DFT (PBEsol) gives Ag2 La1 Se6 Sr2 Y1 in #8 (remark: without LO-TO splitting) a highest-frequency Γ mode without LO–TO splitting of 194 cm^-1.
PET-MAD-S 1.6 (machine-learned potential) gives Al1 B1 Ti2 Zr1 in #123 (remark: without LO-TO splitting) a highest-frequency Γ mode without LO–TO splitting of 628 cm^-1.